Sc6MnGa2 (space group P-62m) by r²SCAN → hyperbolic bandwidth 0.00 eV, mean imaginary part of the interband dielectric function from 800 to 2500 nm 29
Pd8SbTe2 (space group C2/m, no. 12) by r²SCAN → hyperbolic bandwidth 0.00 eV, mean imaginary part of the interband dielectric function from 800 to 2500 nm 46